Calculated properties

With PBEsol, we obtain for an O monomer on Rh(110) a distance to the nearest Rh atom (at its lowest site) of 1.86 Å, a height above the clean surface's outermost atom (at its lowest site) of 1.33 Å, a Bader charge (at its lowest site) of -0.70 e and a magnitude of its Hirshfeld spin moment (at its lowest site) of 0.00 μB.